DFT results

[rev-vdW-DF2] Mo(CO)₂ on the Mo/Si-terminated (110) surface of tetragonal MoSi₂: nearest surface Si distance from adsorbate Mo = 2.35 Å, shortest bond from adsorbate Mo to surface Mo = 2.94 Å, nearest surface Mo distance from adsorbate C = 1.99 Å, d_Mo–C of the adsorbed species = 2.17 Å, longest Mo-O bond length in the adsorbate = 2.32 Å, d_C–O of the adsorbed species = 1.22 Å